Calculated properties

Rh4CrTi5 (No. 123) by HSE06 (remark: doubtful: it includes the strain energy of another functional's geometry) → energy of formation -0.69 eV/atom
Co2CdMgLi4N4 (No. 6) by HSE06 (remark: not the ground state) → net moment 0.50 μB/atom